| Compound | Space group | Case | Method | Remark | Result | measured |
|---|---|---|---|---|---|---|
| Mo1 P4 Ta1 W2 | C2 | - | DFT (PBEsol) | - | B0 242 GPa | - |
| bct elemental silicon | I4/mmm | under uniaxial strain of -0.75% in the [001] direction | DFT-LDA | - | strain energy per atom 0.630 meV atom⁻¹; longitudinal stress in uniaxial tension (+) or compression (−) -1.288 GPa | - |
| Pd1 Pt1 Rh1 Y1 | Pmmm | - | optB88-vdW | - | mean atomic volume 17.3 A^3/atom | - |
| Al1 Ir2 Sr1 Ta1 | I4̄m2 | - | r2SCAN meta-GGA | - | mean atomic volume 20.1 A^3/atom | - |
| hafnium oxysulfide (HfOS) | P4/nmm | - | DFT (PBEsol) | - | calculated bandgap 0.86 eV | - |
| Mg2GeSiP4 | I-4 | - | r2SCAN meta-GGA | doubtful | electron effective mass m* 0.38 mₑ | - |
| MgO2 | Pa-3 | -1% biaxial strain in the (001) plane | DFT (PBEsol) | - | static dielectric constant ε0 6.4 | - |
| Ga5 Hf2 Zn1 | Cmmm | - | PET-OMAD-S (machine-learned potential) | - | VRH shear modulus G 67.96 GPa; Young's modulus (Voigt–Reuss–Hill average) 168.2 GPa; largest normal-mode wavenumber at the simulation cell's Brillouin-zone center 228.9 cm-1; isotropic Poisson ratio (VRH) 0.238; speed of sound (longitudinal, polycrystalline) 4.517 km/s; shear sound speed (polycrystalline) 2.649 km/s | - |
| Mg1 Te2 Zn1 | R3m | under biaxial strain of -0.75% in the (0001) plane | DFT (PBEsol) | - | mean atomic volume 30.2 A^3/atom | - |
| Au1 Cl6 Ti1 | P1̄ | - | r2SCAN+D3(BJ) | - | near-Fermi-level density of states (DOS, window half-width ≈ 0.2 eV) 0.122 states/eV per atom; spin polarization P close to the Fermi level 15.31 %; maximum atom-resolved spin moment 0.394 μB | - |
| Mg3Zn4S5Se2 | R3m | - | SCAN+rVV10 | doubtful: the cell isn't fully relaxed | heat of formation -1.17 eV per atom | - |
| Be1 Cl4 Cu2 | I4̄2m | at 16 GPa | DFT (PBEsol) | - | wavenumber of the lowest-lying optical phonon at the Brillouin zone centre (negative if imaginary) 46.48 cm-1; one-third of the trace of the high-frequency dielectric tensor 4.695; orientationally averaged refractive index in the long-wavelength limit 2.167; birefringence Δn (ne − no) 0.080 | - |
| Ga7 N1 P6 | I4̄m2 | - | PET-OMAD-S (machine-learned potential) | - | wavenumber of the lowest-lying optical phonon at the Brillouin zone centre (negative if imaginary) 58.35 cm-1 | - |
| Cs2RbWCl6 | Fm-3m | - | r2SCAN+D3(BJ) | - | calculated bandgap 0.00 eV | - |
| Cu1 Hf1 Ta1 Zr1 | I4/mmm | - | HSE06 hybrid DFT | - | mean atomic volume 19.0 A^3/atom | - |
| gallia (Ga₂O₃) | P6₃/mmc | - | DFT (PBEsol) | - | wavenumber of the lowest-lying optical phonon at the Brillouin zone centre (negative if imaginary) 91.72 cm-1; average κL at room temperature 6.606 W m⁻¹ K⁻¹; κL perpendicular to c at room temperature 6.488 W m⁻¹ K⁻¹; c-axis component of the lattice thermal conductivity tensor at room temperature 6.844 W m⁻¹ K⁻¹; lattice thermal conductivity (κxx + κyy + κzz)/3 at room temperature with one isotope per element 6.637 W m⁻¹ K⁻¹ | Ga2O3 (β, C2/m): thermal conductivity = 0.2 W/(cm K) |